DFT results

DFT-HSE06 run on monoclinic arsenic(III) telluride, Mo at an interstitial site (remark: this charge state isn't settled) finished: closest molybdenum–arsenic distance, charge state +4 = 2.60 Å, closest molybdenum–arsenic distance, charge state +1 = 2.56 Å, closest molybdenum–arsenic distance, charge state 0 = 2.57 Å